crystal, space group, theory, result
BaTeI, Immm, evGW0@PBEsol, calculated lowest direct band-gap energy E_dir 2.787 eV
Sc4ZrZn, No. 123, MACE-MPA-0 (machine-learned potential), average volume per atom 22.5 A^3/atom